Simulation summary

According to HSE06 on r2SCAN geometries, an In atom (bonded to 6 O; 3.82 Å from the defect) at an O vacancy (charge 0; the missing O was bonded to 2 In and 1 Zn; nearest metals In at 1.6 Å, In at 1.7 Å, Zn at 2.2 Å, Ga at 3.2 Å and Zn at 3.3 Å) in InGaZnO4 (amorphous, low density, 5.24 g/cm³) (remark: such values missed their lab check, which had only other elements; a learned potential made the glass) has a ¹¹⁵In NMR quadrupolar coupling parameter C_Q of 93 MHz.